Simulation summary

DFT-r2SCAN predicts that orthorhombic titanium germanide Ti13Ge3 (Pmm2) has a bulk resistivity times mean free path along the axis where the product is largest of 45.5 ×10⁻¹⁶ Ω m² and a degree of transport spin polarisation of 5 %.
r2SCAN+rVV10 gives monoclinic thallium mercury selenide TlHg3Se2 (C2/m) a density of states at the Fermi level with spin-orbit coupling of 0.004 per eV per atom.
DFT-r2SCAN gives tetragonal Zr2Nb2Rh intermetallic (I4/mmm) a Drude plasma frequency of 4.59 eV, an rms band velocity at the Fermi level of 3.95 ×10⁵ m/s, a ρλ of 9.96 ×10⁻¹⁶ Ω m², a minimum plasma energy ħω_p of 3.02 eV, an ωp,max of 5.20 eV and a best-axis ρλ of 7.85 ×10⁻¹⁶ Ω m².
r2SCAN+rVV10 predicts that rhombohedral potassium mercury antimonide K4HgSb2 (R-3m) has a dNN(Hg–Sb) of 2.65 angstrom and a dNN(K–Sb) of 3.50 angstrom.
Experiment gives ThHg3 (Ni3Sn type, P63/mmc) a density of 14.39 g/cm³ (calculated from X-ray lattice parameters). DFT-r2SCAN predicts that hexagonal ThHg3 intermetallic (P6_3/mmc) has a shear modulus of elasticity of 20.8 GPa, a Young's modulus E of 57.6 GPa, a Poisson ratio (ν) of 0.38, a theoretical density of 13.9 g/cc, a bulk modulus B of 81.5 GPa and an AU of 0.25.
DFT-r2SCAN gives tetragonal ScCo2Al intermetallic (P4/mmm) a largest sphere-integrated spin magnetisation of 0.96 μ_B and a ΔE (lowest non-altermagnetic order minus lowest altermagnetic order) of -12 meV per magnetic atom.
DFT-r2SCAN gives monoclinic Sc4Hf4Zr intermetallic (C2/m) a reflectance at 450 nm of 55 %, a reflectance at 550 nm of 56 %, a reflectance at 633 nm of 54 % and a reflectance at 650 nm of 55 %.
DFT-r2SCAN predicts that orthorhombic Sm3SbO7 (Cmcm) has a 2p orbital population per O atom (occupied states) of 5.0 and an occupied O 2p band center relative to the valence band maximum of -2.04 eV.